| compound | space group | system | functional | result | measured |
|---|---|---|---|---|---|
| TbScSe2 | C2/m | - | r2SCAN | theoretical density 6.78 g/cm^3; N(EF) 0.557 per eV per atom | - |
| ordered Ta1.5Nb0.5MoCN2 | Pm, #6 | - | r2SCAN | theoretical density 11.06 g/cm^3; energy relative to competing phases 94 meV atom⁻¹; cohesive energy Ec 7.19 eV/atom; N(EF) 0.18 per eV per atom | - |
| indium gallium hafnium oxide (In2Ga2Hf5O16) | C2/m, #12 | - | r2SCAN | theoretical density 7.84 g/cm^3; energy relative to competing phases 44 meV atom⁻¹; cohesive energy Ec 6.54 eV/atom | - |
| beryllium aluminum chromium selenide (BeAlCrSe4) | Imma, #74 | - | r2SCAN | theoretical density 4.94 g/cm^3; energy relative to competing phases 46 meV atom⁻¹; cohesive energy Ec 3.90 eV/atom | - |
| copper titanium oxide (Cu2TiO4) | Imma, #74 | - | r²SCAN+U | theoretical density 5.26 g/cm^3; energy relative to competing phases 113 meV atom⁻¹ | - |
| beryllium tin oxide (Be4Sn2O7) | P6_3mc, #186 | - | r2SCAN | theoretical density 5.32 g/cm^3; cohesive energy Ec 5.61 eV/atom | - |
| Sb4TeS5 | Pmn21 | - | r²SCAN+D4 | theoretical density 4.69 g/cm^3; energy relative to competing phases 20 meV atom⁻¹ | - |
| zinc nickel oxide (Zn4NiO5) | P1, #1 | - | r²SCAN+U | theoretical density 5.64 g/cm^3; energy relative to competing phases 81 meV atom⁻¹ | - |
| gallium bismuth antimonide (Ga4BiSb3) | I-42m, #121 | - | r2SCAN | theoretical density 5.98 g/cm^3; energy relative to competing phases 3 meV atom⁻¹; cohesive energy Ec 2.84 eV/atom; N(EF) 0.00 per eV per atom | - |
| rhenium hydride (Re3H) | Immm, #71 | - | rev-vdW-DF2 | theoretical density 20.08 g/cm^3; energy relative to competing phases 167 meV atom⁻¹; N(EF) 0.82 per eV per atom | - |
| magnesium tantalum oxide (Mg3Ta6O11) | P-3m1, #164 | - | r2SCAN | theoretical density 9.38 g/cm^3; energy relative to competing phases 6 meV atom⁻¹; cohesive energy Ec 6.89 eV/atom | - |
| CsGeMgRbTe4 | C2, #5 | - | r²SCAN+rVV10 | theoretical density 4.33 g/cm^3; cohesive energy Ec 3.04 eV/atom | - |
| intermetallic MoPt2 | C2/m, #12 | NM calculation | r2SCAN | theoretical density 17.78 g/cm^3; cohesive energy Ec 6.05 eV/atom; N(EF) 0.54 per eV per atom | - |
| TaW3 | P4/mmm | - | PBEsol | theoretical density 18.90 g/cm^3; energy relative to competing phases 4 meV atom⁻¹; N(EF) 0.39 per eV per atom | - |
| MoO3 (molybdenum(VI) oxide) | Pna2_1, #33 | - | r²SCAN+U | theoretical density 4.42 g/cm^3; energy relative to competing phases -37 meV atom⁻¹ | MoO3 (Pnma): density = 4.7 g/cm³ (298 K) |
| intermetallic PrNiZnAl3 | P-6m2, #187 | - | r2SCAN | theoretical density 5.51 g/cm^3; energy relative to competing phases 63 meV atom⁻¹; N(EF) 0.29 per eV per atom | - |